According to rev-vdW-DF2//r2SCAN+rVV10, a neutral S atom on Si's site in clean Si(001)-(2×1) capped with a single atomic layer of P (lateral cell area of 2.36 nm²) (remark: r2SCAN+rVV10 missed its lab check; includes a rearrangement of the surface; may include the trapping of the dopant's carrier) has a segregation energy from the ninth to the second atomic layer, negative if favourable of -0.46 eV and a layer-9-to-layer-3 segregation energy, inter-row position, negative values favour segregation of -0.03 eV.
According to HSE06-D3(BJ)//r2SCAN+rVV10, a neutral Te atom on Si's site in clean Si(001)-(2×1) capped with a single atomic layer of Ge (lateral cell area of 2.36 nm²) (remark: r2SCAN+rVV10 missed its lab check; its electronic state is in doubt; may include the trapping of the dopant's carrier) has a segregation energy from the ninth to the second atomic layer, negative if favourable of -1.93 eV, a layer-9-to-layer-3 segregation energy, inter-row position, negative values favour segregation of -0.86 eV, an energy of the atom in the fourth layer between the dimer rows relative to the ninth layer of -0.71 eV and an E_seg, 9th → 6th layer (negative if favorable) of -0.28 eV.